Simulation summary

The (001) surface of FeCo4Ni7 (P-1) (12.0 Å film) was studied in r2SCAN+rVV10 (remark: doubtful: it includes the strain energy of another functional's geometry), where its specific surface energy equals 2.61 J m-2.

Within GGA-PBEsol, monoclinic Ba7In3O2 (P2/m) is found to have a N(E) within ~0.4 eV of EF of 0.616 states/eV per atom.

orthorhombic Al2AsSb (Fdd2) was studied in GGA-PBEsol (remark: doubtful), where its electron effective mass equals 0.32 m_e.

tetragonal Sc2YZn (P4mm) was studied in GGA-PBEsol, where its N(E) within ~0.4 eV of EF equals 1.363 states/eV per atom.

Within GGA-PBEsol, a neutral Al-on-P antisite (next to 4 Ga) in Ga3AlP3Sb (Amm2) (32-atom cell, from the pure elements) is found to have an E_form of 2.12 eV.

Within HSE, a Mg substitutional on Ni in monoclinic Ni2PdSe2 (C2/m) (1 out of 16) is found to have a N(E) within ~0.4 eV of EF of 0.473 states/eV per atom.

A neutral vacant O site (4-fold site) in monoclinic HfO4V (P2/c) (24-atom supercell) was studied in r²SCAN, where its maximum host-atom displacement equals 0.091 angstrom.

A neutral H interstitial in Ge5Te6 (C2/m) (33-atom cell, Ge-rich) was studied in DFT-LDA (remark: doubtful: it includes the strain energy of another functional's geometry), where its E_form equals 0.02 eV.

Within PET-MAD-S 1.6 (machine-learned potential), tetragonal Hf3Sc2Zn6Zr (I4mm) is found to have a polycrystalline transverse sound velocity of 1.885 km s⁻¹ and a Debye temperature ΘD from the average sound velocity of 240.9 K.

Within r²SCAN, the tetragonal Rh2Sn2Sr (101) surface (I4/mmm) (thickness t = 8.2 Å) is found to have an avg. NN distance rNN of 2.646 angstrom, a film thickness (nucleus to nucleus) of 7.592 angstrom and a minimum distance between any two atoms of 2.472 angstrom.

Within r²SCAN, the (100) surface of In3AsSSe2 (Pmn21) (10.3 Å film) is found to have a specific surface energy of 0.43 J m-2.

A two-dimensional (2D) nanosheet of Mo2S2SeTe was studied in GGA-PBEsol (remark: doubtful), where its ionization energy equals 5.10 eV.

Ba3Nb2S7 (I4/mmm) was studied in rev-vdW-DF2, where its N(E) within ~0.4 eV of EF equals 0.271 states/eV per atom.

Within PBEsol+D3, the orthorhombic La2OS2 (010) surface (Cmc21) (thickness t = 15.3 Å) (remark: doubtful: it includes the strain energy of another functional's geometry) is found to have a specific surface energy of 1.10 J m-2.

Within r²SCAN, the tetragonal Ga2GeMgN4 (100) surface (I-42m) (thickness t = 9.2 Å) is found to have an electron affinity (EA) of 5.76 eV.

Within r²SCAN, the tetragonal Au4HfV (101) surface (P4/mmm) (thickness t = 12.8 Å) is found to have a magnetic moment per atom of 0.41 μ_B/atom.